First-principles data

Crystal	Symmetry	Functional	Remark	Energy relative to the Pnma structure [meV/atom]
ZrGe	F-43m	SOGGA	-	1307
CO2	P42/mnm	r2SCAN-L	doubtful: it includes the strain energy of another functional's geometry	-3.95
SnBr2	P42/mnm	revTPSS	doubtful: it includes the strain energy of another functional's geometry	31.34
ZrRuSi	P4/nmm	LAK	doubtful: it includes the strain energy of another functional's geometry	144.6
TaCo	R-3m	vdW-DF-C09	doubtful: it includes the strain energy of another functional's geometry	477.3
NbNiSi	P4/nmm	RPA@r2SCAN	-	50.41
PdGe	F-43m	AM05	doubtful: it includes the strain energy of another functional's geometry	562.4
Ni2Ge	P-62m	PET-OMat-S (machine-learned potential)	-	0.61
ZrPdGe	P63mc	DFT-LDA	doubtful: it includes the strain energy of another functional's geometry	96.16